Computed values

According to BEEF-vdW, Co2HfSiGe [P4/mmm] (2 + 2 superlattice) has a volume of 14.0 Å³/atom. According to PET-OMat-S (machine-learned potential), tetragonal TaNbFe2Ni4 [P4/mmm] (1/1 superlattice) has a bulk modulus of 183 GPa.